Computed values

Formula	Symmetry	Functional	Remark	Result
triclinic AlGa$_{3}$S$_{2}$Se$_{4}$	P1, triclinic	DFT (r2SCAN)	-	hole effective mass (harmonic mean over directions) 1.151 m_e; shear modulus (VRH average) 22.86 GPa; E$_{Hill}$ 55.99 GPa; formation energy referenced to the Imm2 phases of Ga$_{2}$SSe$_{2}$ and Al$_{2}$SSe$_{2}$ 1.863 meV atom⁻¹; Poisson's ratio ν$_{H}$ in the Hill approximation 0.224; speed of sound (longitudinal, polycrystalline) 3.908 km s⁻¹
rhombohedral MgCN$_{2}$	R$\bar{3}$m, rhombohedral	DFT (r2SCAN)	-	hole effective mass (harmonic mean over directions) 1.169 m_e
monoclinic Sc$_{3}$InGa$_{2}$Al$_{4}$N$_{10}$	C2, monoclinic	DFT (r2SCAN)	doubtful	hole effective mass (harmonic mean over directions) 1.220 m_e
monoclinic TlIn$_{2}$N$_{3}$O$_{6}$	C2, monoclinic	rSCAN	doubtful	hole effective mass (harmonic mean over directions) 1.172 m_e
orthorhombic K$_{2}$PdS$_{2}$	Pbam, orthorhombic	DFT-LDA	-	hole effective mass (harmonic mean over directions) 1.291 m_e
CsAgSnCl6	P312	HSEsol	doubtful	hole effective mass (harmonic mean over directions) 5.142 m_e
orthorhombic In$_{2}$SeS	Pmn2$_{1}$, orthorhombic	DFT (PBEsol)	doubtful: it relaxed to a cell whose proportions differ from the given one's by over 8%	hole effective mass (harmonic mean over directions) 0.290 m_e; shear modulus (VRH average) 19.96 GPa; E$_{Hill}$ 49.79 GPa; Poisson's ratio ν$_{H}$ in the Hill approximation 0.247; speed of sound (longitudinal, polycrystalline) 3.199 km s⁻¹
Rb2KTaNb2O9	P3m1	DFT (PBEsol)	doubtful	hole effective mass (harmonic mean over directions) 1.660 m_e
monoclinic ScIn$_{3}$S$_{6}$	P2$_{1}$/m, monoclinic	DFT (PBEsol)	-	hole effective mass (harmonic mean over directions) 1.255 m_e; shear modulus (VRH average) 28.12 GPa; E$_{Hill}$ 74.58 GPa; Poisson's ratio ν$_{H}$ in the Hill approximation 0.326; speed of sound (longitudinal, polycrystalline) 4.802 km s⁻¹
Ag3Zn6GaB2O12	I222	DFT (PBEsol)	doubtful: the gap is so narrow that the bands may be inverted	hole effective mass (harmonic mean over directions) 3.300 m_e
tetragonal KRb3Cl8F4	#139	DFT-LDA	doubtful	hole effective mass (harmonic mean over directions) 2.516 m_e
orthorhombic ScNbCo$_{2}$Sb$_{2}$	Pmn2$_{1}$, orthorhombic	DFT (PBEsol)	doubtful	hole effective mass (harmonic mean over directions) 1.151 m_e
Cs2SrSn2S4	C2/m	HLE16	-	hole effective mass (harmonic mean over directions) 1.224 m_e
orthorhombic Cs$_{3}$RbTl$_{2}$Cl$_{10}$	Pmm2, orthorhombic	TASK	doubtful	hole effective mass (harmonic mean over directions) 2.651 m_e
Sr2CdTeO6	C2/m	mBEEF	doubtful	hole effective mass (harmonic mean over directions) 2.445 m_e
tetragonal Nb$_{2}$Ir$_{2}$GaSb	I$\bar{4}$2d, tetragonal	DFT (PBEsol)	doubtful: the gap is so narrow that the bands may be inverted	hole effective mass (harmonic mean over directions) 0.358 m_e